Simulation summary

amorphous In-Ga oxide (In:Ga = 1:2), O atom (bonded to 2 In and 1 Ga; 2.89 Å from the defect) at an O vacancy holding one H (charge +1; as H on metal; the missing O was bonded to 1 In and 2 Ga; nearest metals Ga at 1.9 Å, In at 2.2 Å, Ga at 2.3 Å, Ga at 3.1 Å and Ga at 3.7 Å) | HSE06 on r2SCAN geometries (remark: such values missed their lab check; a learned potential made the glass) | ¹⁷O quadrupole coupling C_Q (eQV_zz/h): 6.58 MHz